DFT results

crystal & symmetry & case & functional & remark & result & expt. \\
\hline
Y$_4$Zn$_3$Al & Pmmm, orthorhombic & - & r²SCAN & - & electronic density of states near the Fermi level (within about 0.4 eV) 0.689 states/eV per atom & - \\
BaPtBi$_3$(010) slab & Pmn2$_1$, orthorhombic & 19.6 Å thin film & r2SCAN+D3(BJ) & - & work function 3.18 eV & - \\
VPd11 & Cmmm & (010) surface, 11.6 Å film & r2SCAN+SOC & - & electronic density of states near the Fermi level (within about 0.2 eV) 1.214 states/eV per atom & - \\
Zr2Co & I4/mcm & - & r²SCAN & - & electronic density of states near the Fermi level (within about 0.4 eV) 1.036 states/eV per atom & - \\
CsInBr$_3$ & R-3, rhombohedral & germanium at the indium position (Ge$_{\mathrm{In}}$) (site 1 of 2), substituted fraction x = 1/6 & HSE06 & doubtful & computed largest spacing between adjacent energy levels near the Fermi level 0.653 eV; total spin moment per cell 1 μ_B & - \\
CoIn$_2$ & I4/mcm, tetragonal & - & HSE06 & doubtful: it includes the strain energy of another functional's geometry & E$_{form}$ 0.21 eV atom⁻¹ & - \\
K$_2$NaZnF$_6$ & I4/m, tetragonal & cadmium at the zinc position (Cd$_{\mathrm{Zn}}$), substituted fraction x = 1/4 & r²SCAN & - & electronic density of states near the Fermi level (within about 0.4 eV) 0.536 states/eV per atom & - \\
MnFeB$_3$(001) slab & Cmcm, orthorhombic & 5.9 Å thin film & MACE-MPA-0 (machine-learned potential) & - & surface energy γ 2.40 J/m2 & - \\
ZrTa$_3$Nb$_4$ & P4/mmm, tetragonal & titanium at the zirconium position (Ti$_{\mathrm{Zr}}$), substituted fraction x = 1/4 & MACE-MPA-0 (machine-learned potential) & - & substitution energy E$_{sub}$ -0.15 eV & - \\
Ca$_2$Ag$_3$Ga$_4$Al & P-4m2, tetragonal & - & BEEF-vdW & - & electronic density of states near the Fermi level (within about 0.4 eV) 0.429 states/eV per atom & - \\
La2CrO6 & C2/c & Cl substituting for O (site 3 of 3), 1 in 24 & SCAN+rVV10 & - & computed energy separation between the highest filled and lowest empty states 0.465 eV & - \\
Ti$_3$W$_3$Al$_2$(10-10) slab & R32, rhombohedral & 8.2 Å thin film & PBEsol & - & work function 4.08 eV & - \\
Ba3Hf2O7 & I4/mmm & Sr substituting for Ba (9-fold site), 1 in 6 & r²SCAN & - & substitution energy E$_{sub}$ 0.07 eV & - \\
Hf$_6$VAs$_2$(10-10) slab & P-62m, hexagonal & 6.4 Å thin film & PBEsol & - & work function 3.82 eV & - \\
TaMnRh$_6$ & P4/mmm, tetragonal & - & r²SCAN & - & cell parameter a 5.430 Å; lattice parameter c 3.834 Å & - \\
FePt$_2$Ni & - & thin (100)-oriented layer, ca. 9 Å thick & HSE06 & - & computed electronic band gap 0.00 eV & - \\
HfSnPtS$_6$ & P312, trigonal & nanosheet, layer count 1 & r2SCAN+rVV10 & - & E$_{form}$ -0.87 eV atom⁻¹ & - \\
CuPN2 & I-42d & Fe substituting for Cu, 1 in 8 & r²SCAN & - & total spin moment per cell 3 μ_B; maximum site-projected spin moment 2.566 μ_B & - \\
Cu$_4$Al(10-11) slab & P-3m1, trigonal & 9.0 Å thin film & PBEsol & - & work function 4.54 eV & - \\
Sc$_5$Ga$_2$N$_7$ & C2/m, monoclinic & neutral vacant gallium site (Va$_{\mathrm{Ga}}$), 42 atoms/cell & HSE06 & - & computed largest spacing between adjacent energy levels near the Fermi level 1.989 eV; computed energy separation between the highest filled and lowest empty states 0.000 eV & - \\
Hf$_2$Ga$_2$Al(100) slab & Fdd2, orthorhombic & 7.0 Å thin film & PBEsol & - & work function 4.09 eV & - \\
IrAsTe & P213 & O substituting for As, 1 in 8 & PBEsol & - & substitution energy E$_{sub}$ 1.69 eV & - \\
Fe4Co & Fmmm & (010) surface, 7.9 Å film & r²SCAN & - & surface energy γ 2.57 J/m2 & - \\
Sr2PtPd3 & R-3m & Zn substituting for Pt, 1 in 4 & HISS & - & electronic density of states near the Fermi level (within about 0.4 eV) 0.305 states/eV per atom & - \\
Ba$_5$Ag$_3$ & Fmmm, orthorhombic & neutral vacant silver site (Va$_{\mathrm{Ag}}$) (site 1 of 3), 32 atoms/cell & r²SCAN & - & electronic density of states near the Fermi level (within about 0.4 eV) 1.011 states/eV per atom & - \\
CaCoPdGe$_2$ & I-4m2, tetragonal & - & HISS & - & electronic density of states near the Fermi level (within about 0.4 eV) 0.315 states/eV per atom; spin polarization P close to the Fermi level 5.06 %; maximum site-projected spin moment 1.896 μ_B & - \\
Sc5As2Se2 & Cmce & Lu substituting for Sc (next to 4 As and 2 Se), 1 in 20 & PBEsol & - & electronic density of states near the Fermi level (within about 0.4 eV) 0.725 states/eV per atom & - \\
In$_6$P$_2$As$_3$Sb & P1, triclinic & sulfur at the phosphorus position (S$_{\mathrm{P}}$) (site 1 of 2), substituted fraction x = 1/4 & MACE-MPA-0 (machine-learned potential) & - & substitution energy E$_{sub}$ -0.27 eV & - \\
Ti$_4$Mo(101) slab & I4/m, tetragonal & 8.7 Å thin film & EAM (force field) & - & surface energy γ 1.70 J/m2 & - \\
Cr$_3$Fe$_3$GeAs$_2$(10-10) slab & P-62m, hexagonal & 15.3 Å thin film & r²SCAN & - & electronic density of states near the Fermi level (within about 0.2 eV) 0.515 states/eV per atom; spin polarization P close to the Fermi level -20.64 %; maximum site-projected spin moment 3.463 μ_B & - \\
cinnabar (HgS) & P3$_2$21, trigonal & cadmium at the mercury position (Cd$_{\mathrm{Hg}}$), doped with 16.7% cadmium & HSE06+D3 & - & computed largest spacing between adjacent energy levels near the Fermi level 2.398 eV; computed energy separation between the highest filled and lowest empty states 2.398 eV & undoped HgS (hexagonal, P3121): band gap = 2.0 eV (300 K) \\
Ti$_6$PdAu & Pm-3, cubic & copper at the palladium position (Cu$_{\mathrm{Pd}}$), substituted fraction x = 1/4 & HSE06 & - & substitution energy E$_{sub}$ 1.45 eV & - \\